DFT results

1. TiSn2O4 (P42/mbc): r2SCANh static ε_r 73.0
2. ZnSe (P63mc), (11-22) surface: DFT (r2SCAN) specific surface energy 0.56 J m-2 [experimental value: ZnSe (F-43m): surface energy = 0.6 J/m² ((110) face, fracture energy, fracture experiments)]
3. tetragonal AgHg2AlS4 (#121): Boltzmann equation in the hybrid HSE06 HSE06 BTE fraction of phonon thermal conductivity arising from intermode tunneling at room temperature 15.63 %, κ_L,max/κ_L,min at room temperature (HSE06, BTE) 1.24, min. principal κ_L (300 K, BTE, HSE06) 0.71 W m-1 K-1, average phonon linewidth as a percentage of frequency at room temperature from a BTE calculation at the HSE06 level 5.45 %, average κ_L at room temperature (HSE06, BTE) 0.82 W m-1 K-1, directionally averaged HSE06 κ_L at room temperature with 20 nm grains 0.416 W m-1 K-1
4. orthorhombic LaOS (#64): an optimally tuned hybrid (PBE-based) tuned short-range exact-exchange mixing parameter 29.4 %, spread of the WF selected for tuning 2.25 Å²